## LaFeF6 in Fm-3m, +0.8% biaxial strain in the (110) plane
r2SCAN results
remark: without LO-TO splitting
highest-frequency Γ mode without LO–TO splitting: 600 cm^-1

## intermetallic BaLaCd$_2$Sn$_2$ in P$\bar{3}$m1, trigonal
MACE-MPA-0 (machine-learned potential) results
bulk modulus: 33 GPa

## trigonal silver dicyanamide, +1% uniaxial deformation along [1$\bar{1}$00]
HSE06 results
computed E$_g$ (direct): 4.711 eV

## Pb2P2Te5 in P-3m1
BEEF-vdW results
computed E$_g$ (direct): 0.371 eV

## CrB-type molybdenum monoboride, -0.8% (001) biaxial strain
MACE-MPA-0 (machine-learned potential) results
E(ε) − E(0): 2.980 meV/atom
mean in-plane stress σ$_∥$ (positive = tensile): -5.829 GPa

## Hf3InN4 in Pm-3m
LDA results
enthalpy of formation: -1.71 eV/atom

## intermetallic InCu in P6$_3$/mmc, hexagonal, under 5 GPa pressure
r2SCAN results
cell length a: 4.113 angstrom
c-axis length: 4.820 angstrom
density: 8.387 g/cm^3
average nearest-neighbour interatomic distance: 2.537 angstrom
shortest Cu–neighbor distance in the first coordination shell: 2.410 angstrom
longest Cu–neighbour distance in the first coordination sphere: 2.663 angstrom

## magnesium zinc nitride (Mg$_2$ZnN$_2$) in I4/mmm, tetragonal
HSE06 results
average volume per atom: 11.9 Å^3/atom

## monoclinic HfCaNa2Te4 in P2/m, external pressure of 6 GPa
HSE06 results
lowest optical-branch frequency at the BZ center (negative for an imaginary mode): 48.69 cm^-1

## calcium lead sulfide (Ca$_2$PbS$_3$) in P$\bar{3}$m1, trigonal
PBEsol results
enthalpy of formation: -1.64 eV/atom

## HgZn$_3$STe$_3$ in Amm2, orthorhombic
Stillinger-Weber (force field) results
remark: without LO-TO splitting
highest-frequency Γ mode without LO–TO splitting: 404 cm^-1

## Cd$_2$Zn$_2$SSe$_3$ in Amm2, orthorhombic
CAM-B3LYP results
Debye temperature from elastic constants: 252.4 K

## cesium scandium manganese chloride (CsScMnCl$_6$) in P312, trigonal
HSE06 results
remark: without LO-TO splitting
highest-frequency Γ mode without LO–TO splitting: 319 cm^-1

## RhAsTe in P2$_1$3, cubic
r2SCAN results
bulk modulus: 129 GPa

## ordered NiSn$_{1.25}$Ge$_{0.75}$ in P$\bar{4}$3m, cubic, +1.6% uniaxial deformation along [001]
PBEsol results
average volume per atom: 18.3 Å^3/atom

## GeSi$_6$C$_7$ in I$\bar{4}$m2, tetragonal
rev-vdW-DF2 results
reciprocal of the direction-averaged inverse hole effective mass: 0.503 m₀